Computed values

RPBE ΔSCF on r2SCAN+rVV10 geometries predicts that a surface Ti atom (bonded to 8 Si, and to F of the adsorbate; 0.1 Å above the adsorbate-free surface's top heavy atom; one of 2 alike) beside reacted F2 (split into 2 × F (on Ti)) on bare C54-phase TiSi2(001) (adsorbed at an areal density of 0.64/nm²) (remark: its lab check passed, but had no case like this; the thin slab distorts; the surface is metastable, as it has a lower form; other products may be lower) has a binding energy offset of the titanium 2p3/2 photoemission peak from the substrate's own peak of 1.09 eV. DD-r2SCAN + one-dimensional multiphonon theory with HSE06 coupling gives a defect pair of the N vacancy and a Mg-for-Si substitution in beta-silicon nitride (space group P63/m, hexagonal) (N site with Si coordination number 3 and average bond distance 1.73 Å, supercell moment 0 μB for charge +1, 1 μB for charge 0) (remark: one charge is never the lowest (negative U); from an extrapolated curve; other routes probably dominate; depends on where the coupling is taken; such values missed their lab check badly, and real capture can be far faster) an electron capture cross-section σn at room temperature via direct multiphonon emission, defect charge q = +1 before capture of 2.7e-24 cm².